| Crystal | Symmetry | System | Theory | Remark | Result |
|---|---|---|---|---|---|
| Cs₂ThCl₆ | Fm3̄m, #225 | - | PBEsol | doubtful | hole effective mass (harmonic mean over directions) 2.493 m_0 |
| MgWN₂ | P6₃/mmc, #194 | +2% isotropic strain within the (0001) plane | PBEsol | - | atomic volume 10 A^3/atom |
| ordered Ba₀.₅Ca₀.₅CoO₄ | C2, #5 | - | HSE06 | - | net spin moment 0.2 μB/atom |
| VCoGe | Pnma | -2.4% biaxial strain in the (001) plane, other dimensions held | optB88-vdW | - | calculated band gap Eg 0.0 eV |